Relaxed structures from a DFT study of these cases:
- C on O's site with added H near the interface of amorphous HfO2 on amorphous InGaZn4O7
- C on O's site near the interface of amorphous HfO2 on amorphous InGaZn4O7

They can include metastable forms and reference structures, such as a clean host or a free molecule. Learned potentials proposed many of the starting structures, and made any amorphous part.

A periodic cell (CGa11HHf40In11O156Zn44, charge +4, net moment 1 μB), relaxed in r2SCAN:
264
Lattice="11 0 0 0 11 0 0 0 26.5684" pbc="T T T"
O 4.31 8.611 0.118
O 10.977 7.116 0.495
O 2.925 6.456 0.618
O 9.686 9.45 0.786
In 1.406 2.497 0.887
O 6.731 8.86 0.858
Zn 7.322 7.012 1.066
O 1.865 9.995 1.087
Zn 0.011 10.798 1.133
Zn 5.92 1.735 1.311
O 6.142 5.47 1.25
Zn 2.832 8.332 1.436
O 1.275 4.464 1.454
In 7.925 10.42 1.542
O 5.218 10.915 1.491
Zn 4.4 5.955 1.937
Zn 3.359 0.054 2.05
O 10.828 1.514 2.064
Zn 10.178 7.852 2.131
O 7.764 1.36 2.254
O 5.293 3.153 2.42
O 2.561 1.759 2.474
Zn 5.504 9.063 2.487
O 8.863 4.032 2.552
Zn 6.861 4.229 2.604
O 8.432 7.184 2.711
Ga 9.247 2.277 2.776
O 4.146 7.766 2.839
Zn 1.487 5.163 3.192
O 7.043 9.859 3.526
O 3.462 5.372 3.6
O 0.127 6.513 3.582
In 3.72 3.126 3.704
Zn 0.951 1.767 3.781
O 10.253 9.169 3.832
O 3.981 10.54 3.888
In 9.04 5.591 3.985
Zn 5.798 0.194 4.315
Zn 8.211 8.572 4.345
O 1.702 3.48 4.358
O 9.918 1.803 4.51
O 7.076 4.727 4.508
Ga 3.544 7.025 4.583
Ga 0.382 7.954 4.723
O 2.172 8.389 4.663
Zn 10.107 10.877 4.764
O 4.979 2.002 5.053
Ga 2.779 10.077 5.148
O 1.28 0.305 5.246
Zn 6.351 3.271 5.506
O 8.205 7.08 5.577
O 10.069 4.879 5.724
O 4.993 7.369 5.668
Zn 1.092 4.615 5.816
Zn 6.464 6.116 5.791
Zn 9.597 3 6.086
O 2.375 6.031 6.217
O 9.024 10.293 6.244
O 6.166 10.78 6.274
O 10.964 7.852 6.501
Zn 4.618 1.031 6.737
O 7.848 2.333 6.742
Zn 5.482 8.95 6.668
Ga 1.14 1.346 6.812
O 3.645 9.927 6.797
O 0.471 3.041 6.934
O 5.596 4.625 6.902
Ga 7.77 0.424 6.956
In 9.498 6.407 7.134
Zn 3.876 5.388 7.338
Zn 10.414 9.53 7.455
O 2.782 1.212 7.677
Zn 1.691 7.249 7.702
O 10.932 0.464 7.921
O 8.038 5.354 8.224
O 5.36 1.99 8.334
O 6.436 8.187 8.309
In 6.813 3.561 8.353
Ga 2.75 10.396 8.448
O 1.494 9.018 8.515
Zn 0.841 4.16 8.562
O 0.088 5.976 8.633
O 2.809 4.232 8.747
O 7.604 0.109 8.805
O 3.571 6.856 8.76
Zn 3.551 2.501 9.042
O 9.742 8.523 9.073
Zn 4.679 8.293 9.378
Zn 5.686 0.529 9.567
Ga 0.263 1.18 9.604
In 6.803 6.314 9.584
In 7.839 9.16 9.59
O 4.23 10.167 9.662
O 0.311 2.913 9.906
O 1.769 0.173 9.998
O 5.563 4.666 10.149
O 7.799 3.119 10.243
Zn 8.314 1.266 10.301
In 3.569 5.434 10.347
Ga 10.337 6.497 10.265
In 0.364 9.468 10.296
O 10.018 0.305 10.722
O 4.003 1.884 10.838
O 6.004 7.79 10.849
O 8.529 6.489 10.897
O 6.601 0.899 11.276
Zn 5.972 2.851 11.335
Zn 8.667 4.471 11.337
O 0.279 7.674 11.309
O 10.596 4.987 11.47
Zn 0.868 3.525 11.614
O 8.118 9.393 11.647
In 3.354 10.971 11.599
O 3.52 7.02 11.829
O 2.618 4.557 12.056
Zn 1.971 8.032 12.255
O 1.632 9.919 12.27
Zn 3.317 2.748 12.429
Ga 5.121 7.721 12.445
Zn 6.491 10.323 12.391
Zn 9.309 10.746 12.459
Zn 8.419 7.624 12.599
O 4.755 9.526 12.735
O 1.421 2.247 12.944
O 5.199 3.221 13.141
Zn 0.196 5.751 13.14
O 7.973 4.242 13.152
Zn 3.315 5.723 13.518
O 3.746 0.833 13.603
O 9.025 1.503 13.739
O 5.358 6.433 13.797
O 9.627 6.659 13.925
O 1.547 7.052 13.875
O 10.025 9.705 13.902
Zn 0.874 10.659 13.885
O 7.493 10.885 14.017
Ga 9.155 3.314 14.132
Zn 6.316 4.681 14.088
O 7.336 8.312 14.134
O 10.822 4.12 14.313
C 7.928 1.06 14.518
H 7.165 1.865 14.503
Zn 10.911 8.104 14.464
Zn 3.934 10.127 14.613
Hf 4.775 2.177 14.87
Hf 1.181 2.647 14.902
O 1.832 9.527 15.243
O 0.635 0.864 15.409
O 3.1 3.01 15.429
O 4.227 8.358 15.38
Hf 8.515 9.544 15.44
O 3.054 5.657 15.461
Hf 6.09 7.57 15.564
O 8.295 0.786 15.848
O 5.874 3.534 15.849
O 7.197 5.726 15.78
Hf 9.276 5.781 15.785
Hf 2.317 7.541 15.891
O 5.031 0.547 16.002
O 8.888 3.58 15.974
O 0.321 7.095 16.196
O 8.705 7.664 16.299
O 6.707 9.386 16.534
O 10.248 9.569 16.524
O 1.041 3.539 16.807
Hf 1.081 10.457 17.036
Hf 2.839 4.455 17.063
O 5.212 6.685 17.282
Hf 8.78 2.156 17.465
Hf 6.275 4.845 17.485
O 2.408 8.801 17.589
Hf 5.964 10.94 17.594
O 2.071 0.98 17.827
O 9.735 5.801 17.757
Hf 10.229 7.865 17.826
O 10.351 0.874 17.996
O 2.615 6.235 18.013
O 4.531 4.053 18.163
O 7.694 0.624 18.508
Hf 0.815 2.322 18.541
O 7.447 3.371 18.479
Hf 3.977 7.781 18.55
O 9.971 3.243 18.697
O 4.776 9.774 18.661
O 8.614 8.753 18.803
O 0.143 9.558 18.799
O 7.3 5.969 18.894
O 5.179 1.459 19.14
O 2.159 3.834 19.106
Hf 8.92 4.879 19.434
O 0.436 7.14 19.471
Hf 9.405 10.566 19.576
O 5.51 7.543 19.878
Hf 4.047 3.167 20.013
Hf 1.648 5.635 20.127
Hf 7.554 7.764 20.238
O 2.384 10.408 20.243
O 2.913 7.532 20.366
Hf 4.334 10.906 20.36
O 0.777 1.971 20.528
Hf 7.06 1.979 20.477
Hf 1.107 8.834 20.501
O 8.989 1.304 20.625
O 10.796 4.708 20.679
O 8.927 6.478 20.806
O 5.755 3.527 20.895
O 6.251 0.246 21.119
O 8.321 3.762 21.084
O 3.41 4.878 21.063
O 10.848 10.431 21.086
O 3.425 1.574 21.185
O 8.412 9.554 21.166
Hf 10.17 2.737 21.524
Hf 4.676 7.478 21.749
Hf 1.64 0.595 21.888
O 4.591 9.53 21.856
O 10.769 7.999 22.091
O 6.688 8.059 22.141
O 1.352 6.018 22.205
Hf 10.134 5.923 22.419
O 1.767 9.497 22.477
O 7.173 2.181 22.644
O 5.649 5.895 22.6
Hf 6.697 4.154 22.75
Hf 9.784 9.875 22.844
Hf 6.472 10.083 22.777
O 10.847 1.217 22.855
O 1.805 3.218 23.053
Hf 3.014 4.709 23.104
O 10.268 3.933 23.166
O 8.236 5.628 23.24
O 3.429 7.2 23.301
Hf 1.404 7.779 23.468
O 8.202 10.931 23.502
O 4.635 3.517 23.56
O 2.258 0.755 23.873
O 8.706 8.4 23.871
O 5.603 0.419 24.142
Hf 7.07 7.08 24.122
O 10.864 6.667 24.437
Hf 0.518 2.381 24.501
O 5.861 8.779 24.455
O 10.976 9.529 24.541
Hf 7.558 1.555 24.649
Hf 4.028 1.909 24.743
O 7.301 3.743 24.763
Zn 9.208 4.093 24.934
O 2.448 5.603 24.855
O 9.432 2.046 24.952
O 5.572 6.113 25.236
O 2.173 8.418 25.221
Hf 3.877 7.141 25.429
Hf 1.91 10.415 25.462
Hf 9.824 8.083 25.619
O 2.451 2.781 25.652
O 0.011 4.004 25.74
O 3.714 0.147 25.892
O 8.212 6.898 25.868
O 0.664 0.899 26.094
O 5.444 2.47 26.076
Zn 5.969 4.391 26.136
Hf 5.527 10.12 26.051
O 7.266 0.267 26.227
Hf 1.091 5.603 26.386

A periodic cell (CGa11HHf40In11O156Zn44, charge +4, net moment 1 μB), relaxed in r2SCAN:
264
Lattice="11 0 0 0 11 0 0 0 26.5684" pbc="T T T"
O 4.355 8.652 0.121
O 0.017 7.163 0.517
O 2.97 6.49 0.61
O 9.712 9.494 0.803
In 1.418 2.551 0.886
O 6.756 8.91 0.888
Zn 7.347 7.061 1.09
O 1.896 10.025 1.08
Zn 0.044 10.839 1.123
O 6.168 5.514 1.279
Zn 5.936 1.79 1.359
Zn 2.867 8.367 1.432
O 1.325 4.514 1.46
O 5.254 10.963 1.515
In 7.952 10.458 1.583
Zn 4.411 5.966 1.942
Zn 3.381 0.095 2.025
O 10.833 1.558 2.058
Zn 10.168 7.871 2.148
O 7.774 1.399 2.281
O 2.576 1.794 2.462
O 5.319 3.193 2.495
Zn 5.523 9.092 2.511
O 8.872 4.077 2.596
Zn 6.876 4.285 2.646
Ga 9.256 2.319 2.792
O 8.428 7.22 2.754
O 4.17 7.781 2.832
Zn 1.469 5.172 3.22
O 3.451 5.385 3.593
O 0.102 6.499 3.601
O 7.049 9.893 3.558
In 3.704 3.153 3.722
Zn 0.956 1.774 3.764
O 10.268 9.168 3.852
O 3.979 10.531 3.856
In 9.024 5.631 4.046
Zn 5.774 0.226 4.311
O 1.683 3.485 4.366
Zn 8.205 8.614 4.423
O 9.912 1.81 4.517
O 7.072 4.747 4.564
Ga 3.565 7.028 4.556
O 2.174 8.361 4.648
Ga 0.383 7.935 4.733
Zn 10.096 10.889 4.74
O 4.939 2.003 5.077
Ga 2.768 10.065 5.104
O 1.281 0.3 5.194
Zn 6.317 3.273 5.492
O 8.191 7.095 5.633
O 4.992 7.352 5.651
Zn 1.026 4.585 5.839
O 10.025 4.878 5.784
Zn 6.456 6.103 5.896
Zn 9.553 2.993 6.095
O 2.342 5.962 6.229
O 8.943 10.264 6.168
O 6.111 10.796 6.273
O 10.966 7.809 6.505
Zn 5.46 8.957 6.6
Zn 4.592 1.054 6.772
Ga 1.13 1.315 6.772
O 7.809 2.3 6.753
O 3.609 9.902 6.755
Ga 7.726 0.397 6.947
O 0.424 2.985 6.929
O 5.536 4.558 6.927
In 9.454 6.418 7.219
Zn 3.791 5.241 7.361
Zn 10.317 9.483 7.371
O 2.755 1.187 7.673
Zn 1.679 7.168 7.672
O 10.934 0.353 7.828
O 7.928 5.314 8.21
O 6.38 8.121 8.2
O 5.308 1.922 8.447
In 6.773 3.485 8.36
Ga 2.72 10.363 8.395
O 1.548 8.919 8.492
Zn 0.769 4.049 8.601
O 10.985 5.85 8.696
O 7.554 0.044 8.793
O 2.736 4.101 8.751
O 3.485 6.721 8.786
O 9.653 8.413 8.934
Zn 3.484 2.394 9.157
Zn 4.593 8.222 9.19
Ga 0.178 1.046 9.536
In 7.767 9.059 9.503
Zn 5.683 0.392 9.599
In 6.696 6.214 9.612
O 4.187 10.105 9.601
O 0.128 2.775 9.878
O 1.724 0.115 9.951
O 5.464 4.567 10.215
In 0.376 9.273 10.18
O 7.717 3.005 10.277
Ga 10.217 6.286 10.342
Zn 8.255 1.153 10.356
In 3.448 5.31 10.382
O 9.93 0.083 10.56
O 5.814 7.763 10.696
O 8.391 6.33 10.934
O 3.921 1.814 11
Zn 5.856 2.728 11.254
O 0.187 7.534 11.26
O 6.555 0.776 11.356
Zn 8.576 4.285 11.445
In 3.27 10.839 11.542
O 10.467 4.836 11.575
O 8.029 9.239 11.574
Zn 0.648 3.251 11.656
O 2.37 4.26 11.879
O 3.422 6.742 12.024
O 1.541 9.721 12.162
Zn 9.495 10.305 12.239
Ga 4.926 7.745 12.293
Zn 1.838 7.818 12.31
Zn 8.042 7.512 12.64
O 4.691 9.567 12.643
Zn 6.58 10.243 12.581
Zn 3.268 2.61 12.665
O 0.149 1.925 12.988
O 5.212 3.393 13.125
Zn 10.804 5.735 13.225
O 7.956 4.244 13.288
O 6.023 6.842 13.447
Zn 2.651 5.21 13.589
O 3.144 0.668 13.672
Zn 6.219 4.995 13.716
Zn 0.991 10.91 13.692
H 5.493 2.751 13.795
O 1.357 6.83 13.903
O 9.438 6.935 13.916
O 10.001 9.984 13.972
O 7.286 8.88 14.093
O 7.387 0.423 14.33
O 2.332 3.124 14.284
Zn 10.901 8.272 14.477
Zn 3.869 10.005 14.518
Ga 8.349 3.162 14.671
Hf 0.373 2.715 14.791
O 10.363 4.489 14.763
C 7.281 1.504 14.962
O 1.64 9.348 15.149
O 4.198 8.221 15.181
O 3.159 5.637 15.414
O 1.07 0.859 15.462
Hf 6.132 7.754 15.489
Hf 8.487 9.724 15.484
O 9.593 2.005 15.614
O 6.918 5.832 15.608
Hf 3.076 1.66 15.704
Hf 9.104 5.87 15.733
Hf 2.297 7.455 15.885
O 4.485 0.247 16.03
O 7.048 1.438 16.243
O 4.307 3.097 16.227
O 0.274 7.189 16.225
O 8.527 7.812 16.22
O 8.169 3.997 16.387
O 6.685 9.605 16.54
O 10.208 9.663 16.564
O 1.516 3.25 16.66
Hf 1.124 10.367 16.986
Hf 3.121 4.482 17.055
O 5.387 6.92 17.295
Hf 5.84 0.155 17.505
Hf 8.828 2.213 17.542
O 2.522 8.863 17.484
Hf 6.493 5.048 17.59
O 2.275 0.955 17.672
O 9.601 5.925 17.713
Hf 10.214 7.893 17.831
O 2.73 6.34 17.932
O 10.476 0.915 18.065
O 4.786 4.416 18.398
O 7.789 0.645 18.546
Hf 0.949 2.315 18.497
O 10.186 3.4 18.49
Hf 4.079 7.881 18.529
O 7.567 3.422 18.727
O 4.831 9.867 18.68
O 8.646 8.791 18.828
O 0.209 9.556 18.782
O 7.377 6.042 19.004
O 5.206 1.566 19.101
O 2.287 3.888 19.054
O 0.483 7.152 19.434
Hf 9.058 4.903 19.476
Hf 9.457 10.618 19.56
O 5.587 7.63 19.906
Hf 4.183 3.275 20.044
Hf 1.742 5.686 20.1
O 2.449 10.459 20.232
Hf 7.625 7.836 20.3
O 2.967 7.576 20.355
Hf 4.411 10.982 20.361
O 0.877 2.015 20.49
Hf 7.2 2.075 20.515
Hf 1.169 8.87 20.494
O 9.121 1.389 20.612
O 10.899 4.735 20.666
O 9.003 6.523 20.852
O 5.853 3.563 21.009
O 6.306 0.358 21.139
O 8.49 3.82 21.139
O 3.475 4.942 21.095
O 10.922 10.472 21.074
O 3.495 1.643 21.18
O 8.481 9.627 21.179
Hf 10.304 2.785 21.561
Hf 4.742 7.539 21.756
Hf 1.726 0.639 21.883
O 4.649 9.6 21.862
O 10.848 8.04 22.086
O 1.41 6.053 22.205
O 6.748 8.155 22.179
Hf 10.192 5.963 22.458
O 1.839 9.537 22.474
O 5.767 5.978 22.591
O 7.322 2.251 22.691
Hf 9.859 9.912 22.834
Hf 6.505 10.179 22.788
O 10.93 1.247 22.858
Hf 6.717 4.189 22.861
O 1.856 3.235 23.017
Hf 3.035 4.747 23.114
O 10.377 3.984 23.203
O 8.311 5.632 23.341
O 3.5 7.237 23.308
Hf 1.475 7.818 23.466
O 8.27 10.946 23.529
O 4.694 3.596 23.607
O 2.328 0.794 23.88
O 8.809 8.406 23.852
Hf 7.134 7.152 24.128
O 5.667 0.506 24.168
Hf 0.588 2.43 24.511
O 10.931 6.713 24.451
O 5.934 8.855 24.48
O 0.039 9.582 24.55
Hf 7.672 1.574 24.674
Hf 4.082 1.962 24.785
O 7.345 3.735 24.858
Zn 9.258 4.148 24.939
O 2.482 5.654 24.851
O 9.528 2.083 24.963
O 5.637 6.155 25.233
O 2.234 8.458 25.22
Hf 3.934 7.177 25.437
Hf 1.96 10.456 25.457
O 2.47 2.84 25.642
Hf 9.882 8.139 25.632
O 0.053 4.047 25.767
O 3.763 0.195 25.912
O 8.25 6.998 25.898
O 0.722 0.939 26.103
Hf 5.577 10.171 26.08
O 5.397 2.551 26.169
Zn 6.004 4.438 26.18
O 7.318 0.319 26.258
Hf 1.131 5.655 26.393

A periodic cell (CGa11HHf40In11O156Zn44, charge +3), relaxed in r2SCAN:
264
Lattice="11 0 0 0 11 0 0 0 26.5684" pbc="T T T"
O 4.391 8.649 0.141
O 2.984 6.5 0.61
O 0.042 7.169 0.57
O 6.802 8.884 0.845
O 9.716 9.486 0.837
In 1.402 2.572 0.856
Zn 7.349 7.02 1.055
O 1.893 10.031 1.067
Zn 0.045 10.847 1.074
Zn 5.938 1.766 1.319
O 6.16 5.489 1.294
Zn 2.84 8.368 1.372
O 1.345 4.527 1.462
O 5.251 10.94 1.51
In 7.952 10.452 1.568
Zn 4.395 5.958 1.921
Zn 3.371 0.097 1.983
O 10.808 1.559 2.052
Zn 10.155 7.877 2.159
O 7.745 1.376 2.317
O 2.544 1.789 2.448
Zn 5.526 9.067 2.401
O 5.281 3.16 2.464
O 8.833 4.053 2.609
Zn 6.834 4.247 2.653
Ga 9.233 2.299 2.793
O 8.412 7.203 2.755
O 4.161 7.798 2.813
Zn 1.458 5.174 3.218
O 7.016 9.861 3.54
O 3.437 5.402 3.612
O 0.074 6.466 3.645
Zn 0.935 1.767 3.739
In 3.676 3.143 3.696
O 10.235 9.142 3.88
O 3.914 10.566 3.856
In 8.979 5.613 4.036
Zn 5.737 0.194 4.267
O 1.663 3.473 4.375
Zn 8.166 8.582 4.394
O 9.875 1.796 4.53
Ga 3.572 7.081 4.497
O 7.022 4.723 4.575
O 2.14 8.355 4.667
Zn 10.055 10.871 4.743
Ga 0.351 7.908 4.76
O 4.91 2.002 5.054
Ga 2.713 10.075 5.093
O 1.215 0.294 5.199
Zn 6.269 3.266 5.544
O 8.121 7.084 5.635
O 4.935 7.355 5.682
Zn 0.966 4.576 5.83
O 9.954 4.861 5.781
Zn 6.392 6.084 5.888
Zn 9.478 2.981 6.101
O 8.915 10.269 6.19
O 2.22 5.953 6.302
O 6.08 10.795 6.255
O 10.878 7.805 6.519
Zn 5.423 8.969 6.603
Zn 4.513 1.031 6.708
O 3.564 9.937 6.747
Ga 1.04 1.326 6.764
O 7.746 2.316 6.796
Ga 7.69 0.407 6.941
O 0.352 2.997 6.934
O 5.455 4.572 6.937
In 9.384 6.39 7.2
Zn 3.712 5.278 7.367
Zn 10.284 9.484 7.414
O 2.678 1.21 7.633
Zn 1.568 7.173 7.73
O 10.839 0.394 7.84
O 7.846 5.318 8.204
O 6.337 8.167 8.224
O 5.227 1.933 8.367
Ga 2.626 10.396 8.373
In 6.646 3.521 8.45
O 1.424 8.98 8.463
Zn 0.695 4.085 8.596
O 10.91 5.888 8.684
O 7.527 0.049 8.783
O 2.651 4.139 8.763
O 3.396 6.764 8.82
O 9.62 8.445 9.001
Zn 3.416 2.426 9.094
Zn 4.529 8.238 9.227
Zn 5.615 0.377 9.447
Ga 0.086 1.096 9.545
O 4.101 10.123 9.548
In 6.648 6.272 9.604
In 7.729 9.082 9.552
O 1.652 0.179 9.93
O 10.959 2.831 9.851
O 5.403 4.632 10.102
In 0.354 9.377 10.246
Ga 10.169 6.403 10.334
Zn 8.125 1.161 10.409
O 7.581 3.022 10.408
In 3.398 5.329 10.402
O 9.865 0.159 10.629
O 5.768 7.799 10.705
O 3.793 1.925 10.938
O 8.344 6.384 10.897
O 6.344 0.674 11.22
O 0.269 7.579 11.205
Zn 5.705 2.621 11.422
Zn 8.478 4.37 11.521
In 3.356 10.874 11.524
Zn 0.46 3.381 11.607
O 10.384 4.952 11.559
O 8.048 9.212 11.596
O 2.256 4.368 11.889
O 3.461 6.737 12.082
O 1.591 9.826 12.167
Zn 1.895 7.924 12.31
Zn 9.431 10.364 12.344
Ga 4.972 7.731 12.376
Zn 2.693 2.496 12.485
Zn 6.545 10.175 12.541
O 4.671 9.542 12.606
Zn 8.04 7.527 12.701
O 0.737 2.08 13.003
O 8 0.656 13.241
Zn 10.885 5.736 13.249
O 5.469 3.268 13.274
O 8.196 4.372 13.448
O 6.189 6.829 13.414
O 3.581 0.847 13.483
Zn 2.73 5.327 13.581
Zn 6.341 4.926 13.849
Zn 0.977 10.852 13.844
O 9.459 6.919 13.892
O 1.385 6.962 13.872
O 10.088 9.956 14.023
C 7.487 1.424 14.089
O 7.269 9.103 14.184
H 6.469 1.126 14.4
O 2.756 3.305 14.386
Zn 10.84 8.226 14.54
Ga 8.503 3.013 14.642
Zn 3.894 10.202 14.616
Hf 4.455 2.338 14.752
O 10.654 4.579 14.826
Hf 0.741 2.774 15.001
O 4.348 8.325 15.056
O 1.939 9.513 15.082
O 3.156 5.74 15.443
O 1.177 0.883 15.52
Hf 6.212 7.769 15.537
O 9.874 2.152 15.577
O 7.007 5.847 15.623
Hf 8.541 9.825 15.64
Hf 9.137 5.795 15.681
Hf 2.438 7.607 15.785
O 4.857 0.664 15.923
O 4.979 3.728 16.122
O 7.768 0.687 16.209
O 0.483 7.367 16.245
O 8.678 7.798 16.21
O 8.153 3.864 16.307
O 10.318 9.704 16.583
O 6.687 9.402 16.7
O 1.612 3.385 16.777
Hf 1.264 10.457 17.013
Hf 3.236 4.566 17.091
O 5.264 6.83 17.208
Hf 8.877 2.092 17.45
O 2.67 8.852 17.448
Hf 6.044 0.144 17.481
Hf 6.453 4.845 17.464
O 9.764 5.881 17.622
Hf 10.303 7.888 17.802
O 2.182 0.86 18.043
O 10.452 0.889 18.103
O 2.756 6.245 18.11
Hf 0.995 2.338 18.538
O 10.168 3.348 18.479
O 4.786 4.369 18.503
Hf 4.138 7.854 18.534
O 7.56 3.335 18.636
O 7.773 0.66 18.707
O 4.919 9.868 18.653
O 7.428 5.988 18.801
O 8.726 8.808 18.826
O 0.297 9.534 18.803
O 5.245 1.556 19.113
O 2.338 3.841 19.152
Hf 9.057 4.861 19.355
O 0.516 7.13 19.466
Hf 9.531 10.614 19.576
O 5.646 7.549 19.886
Hf 4.198 3.228 20.09
Hf 1.814 5.668 20.081
Hf 7.667 7.811 20.237
O 2.505 10.371 20.322
Hf 4.449 10.953 20.326
O 3.011 7.575 20.376
O 0.876 1.994 20.535
Hf 7.227 2.028 20.452
Hf 1.196 8.825 20.519
O 9.14 1.335 20.691
O 10.915 4.709 20.651
O 9.02 6.483 20.756
O 5.895 3.514 21.02
O 8.486 3.814 21.082
O 3.548 4.971 21.127
O 10.946 10.427 21.103
O 6.301 0.365 21.18
O 3.511 1.588 21.207
O 8.472 9.601 21.209
Hf 10.296 2.762 21.556
Hf 4.781 7.481 21.741
O 4.72 9.532 21.822
Hf 1.75 0.609 21.872
O 10.833 7.998 22.131
O 1.433 6.048 22.212
O 6.796 8.074 22.155
Hf 10.235 5.924 22.345
O 1.816 9.519 22.562
O 7.403 2.235 22.704
O 5.777 5.932 22.67
Hf 6.571 10.117 22.741
Hf 6.831 4.171 22.783
O 10.957 1.232 22.88
Hf 9.877 9.895 22.861
O 1.905 3.266 23.046
Hf 3.116 4.752 23.126
O 10.396 3.966 23.202
O 8.365 5.651 23.26
O 3.529 7.236 23.308
Hf 1.489 7.771 23.49
O 4.731 3.554 23.599
O 8.299 10.93 23.554
O 2.353 0.808 23.871
O 8.793 8.412 23.904
Hf 7.158 7.101 24.114
O 5.701 0.459 24.157
Hf 0.624 2.436 24.484
O 10.974 6.692 24.529
O 5.928 8.801 24.462
O 0.025 9.575 24.603
Hf 7.69 1.579 24.659
Hf 4.109 1.941 24.747
O 7.39 3.772 24.826
Zn 9.302 4.145 24.94
O 2.528 5.665 24.862
O 9.546 2.086 24.985
O 2.253 8.448 25.244
O 5.663 6.157 25.283
Hf 3.976 7.194 25.421
Hf 1.963 10.451 25.405
O 2.52 2.818 25.65
Hf 9.892 8.105 25.645
O 0.1 4.033 25.786
O 3.78 0.161 25.888
O 8.289 6.906 25.898
Hf 5.601 10.161 26.022
O 0.746 0.939 26.094
O 5.46 2.524 26.131
Zn 6.025 4.42 26.142
O 7.318 0.32 26.271
Hf 1.148 5.679 26.375
